When an N atom (in C4H11NSi; bonded to 2 C and Si, and to Si of the surface) of reacted SiMe3(NMe2) (split into C4H11NSi (on N and Si), H (on N) and CH3 (on Si)) on bare (0001) face of beta-Si3N4 (coverage 0.67 per nm²) is calculated with r²SCAN on r²SCAN+rVV10 geometries (remark: the surface is metastable, as it has a lower form; other products may be lower), the ground-state partial charge on N from Bader analysis is -1.63 e, the Q_Bader of N (final state, incl. core-hole charge) is -1.40 e and the change in adsorbate Bader electron population from the ground state to the core-hole state (overestimates electron transfer) is 0.22.